Formula & System & Functional & Remark & Transition level above valence band of monolayer MoS2 (+2/0) [eV] & Transition level below conduction band of monolayer MoS2 (+2/0) [eV] & Transition level above valence band of amorphous HfO2 (+2/0) [eV] & Transition level below conduction band of amorphous HfO2 (+2/0) [eV] \\
\hline
O vacancy near the interface of amorphous HfO$_2$ on monolayer MoS$_2$ & 1.1 Å into the amorphous HfO2 from interface 1, at a site bonded to 2 Hf & HSE06+D3(BJ) & one site in one model; one charge is only metastable; the defect moves or rebonds away from this site; not converged with the cell's size; a lower structure may be missing; this method missed its lab check & 3.26 & -1.14 & 4.09 & 1.47 \\